a rutile IrO2(101) slab (t_film = 5.2 Å) was studied in PBEsol, where its WF equals 5.29 eV.
a VOF(001) slab (P41212) (t_film = 6.1 Å) was studied in HSE06, where its maximum site-projected spin moment equals 1.632 μB.